Computed values

Compound	Space group	System	Theory	Remark	Result
o-hafnium dioxide	Pca21, orthorhombic	H–C defect pair (H_i–C_O), charge +1, at a 3-fold site of O, C1 symmetry, local vibrational mode: the 3rd highest of 4, a bend or wag of H across its bond to C	r²SCAN	-	harmonic wavenumber 885 cm-1; harmonic wavenumber ν̃ with the defect's carbon-12 atom replaced by carbon-13 873 cm-1
aqueous cleavage of the Si-O bond of SiF-O at a corner of the cube Si8O12, whose other corners bear H (a cluster model of SiO2) by H3PO4	-	3 further explicit waters, etchant at 1 mol/L, associative path	B3LYP-D4/C-PCM	this method missed its lab check	ΔG(lower → upper point) at T = 25 °C using the barrier-determining pair from ωB97M-V 62.5 kJ/mol
RuTi	Pm-3m, cubic	Ag substituting for Ru (Ag_Ru), rich limits set by the pure elements or spontaneous vacancies, ignoring other compounds	PBEsol on r2SCAN geometries	not checked against measurements	solution energy of Ag under Ru-rich conditions, relative to bulk Ag 2.34 eV; solution energy of Ag under Ti-rich conditions, relative to bulk Ag 0.83 eV
cyclo[C(CH2CH3)CH2CH2CH2CH]* + * → cyclo[C(CH2CH3)CH2CH2CHCH]* + H* over Rh(100)	-	-	r2SCAN+rVV10//rev-vdW-DF2	not checked against measurements	reaction energy at infinite separation of the adsorbed species -0.45 eV
bare (110)-oriented Mo	-	band of the symmetric Mo-B stretch of B bonded to four Mo (one mode per cell) at the reacting site after the step BH3 → BH2* + H*, 1.1 nm² cell	r2SCAN+rVV10	not checked against measurements; the product may have lower forms	IR intensity per cell from the dynamic dipole normal to the surface 0.8 km/mol
Ti	P63/mmc	interstitial He, most stable site, He next to 3 Ti, He taken from He gas	r²SCAN	not checked against measurements	heat of solution without zero-point correction 2.85 eV; heat of solution with zero-point correction 2.96 eV
Mg atom inserted into amorphous Y2O3	-	charge +2, Fermi level at mid-gap, mean over cells' lowest sites	DD-PBE0 on r2SCAN geometries	not checked against measurements; a learned potential made the glass	solution energy (atomic Mg reference) -4.78 eV
amorphous multicomponent oxide with In, Ga and Zn cations in a mole ratio of 3:2:1	-	O atom (neighbours Ga at 1.89 Å (which has 4 O), In at 2.22 Å (6 O), Zn at 2.25 Å (5 O), In at 2.46 Å (6 O), In at 2.54 Å (4 O); 3.01 Å from the defect) at an O vacancy (charge 0; the missing O was bonded to 1 In, 1 Ga and 1 Zn; nearest metals In at 1.8 Å, Ga at 2.5 Å, Zn at 2.6 Å, Zn at 2.7 Å and In at 3.3 Å)	r²SCAN	not checked against measurements; a learned potential made the glass; it may ionize in a larger cell; with the core hole its sign may differ	initial-state O 1s core-level binding energy shift relative to the O average in the defect-free film 0.08 eV; initial-state contribution to the O 1s binding energy shift, referenced to the same atom with no defect present -0.41 eV
atomic Ir adsorbed on Al/Ir-terminated IrAl(110) precovered with 5.9 Al(CH3) per nm²	-	1.02 nm² cell	rev-vdW-DF2	this method missed its lab check on clean surfaces	formation energy against Ir(s) -0.28 eV; change in adsorption energy relative to the clean surface (positive = weaker binding) -1.98 eV
the reaction Ir(cod)(Cp)* → Ir(cyclo[CCH2CH2CHCHCH2CH2CH])(Cp)* + H* on Ir(100)	-	cod: 1,5-cyclooctadiene	optB88-vdW//rev-vdW-DF2	this method puts whole depositions too far uphill; an adsorbate's ring lies on the surface, and has nearly left its metal	reaction energy at infinite separation of the adsorbed species -3.19 eV
4H-SiC	P63mc	O on C's site next to Ti on Si's site, in its lowest form at each charge	HSE06	the spin is unsure; not checked against measurements	ΔE^f (q = 0, hydrostatic, ΔV/V_0 = -1.5%) 127 meV; ΔE^f (q = 0, hydrostatic, ΔV/V_0 = +1.5%) -127 meV; change in defect formation energy at -2% biaxial strain in the (001) plane for charge state 0 180 meV; change in defect formation energy at +2% biaxial strain in the (001) plane for charge state 0 -220 meV; formation enthalpy change of the defect in charge state 0 with uniaxial loading along [100] to -1% strain, preferred orientation -18 meV; formation enthalpy change of the defect in charge state 0 with uniaxial loading along [100] to +1% strain, preferred orientation -70 meV
Ta2N	P-31m	Ar trapped at a vacancy of N, the lowest of the inequivalent N sites, Ar next to 4 Ta and 2 N, host Ta displaced off the lattice sites	r²SCAN	-	Ar Bader charge -0.44 e; volume of the Ar atom's Bader basin 14.1 Å3